First-principles data

potassium cadmium tin phosphide K$_2$Cd$_2$SnP in P4mm, #99
functional: phonons alone in PBEsol, at 300 K
electron MFP at room temperature: 13.0 nm